First-principles data

With PBE, we obtain for rock salt lanthanum monophosphide in Fm$\bar{3}$m, #225 a bulk modulus K of 74 GPa. In experiments on it, the bulk modulus is 67 GPa.

Calculations on RuMoN2 in P-3m1 with revPBE yield a bulk modulus K of 318 GPa.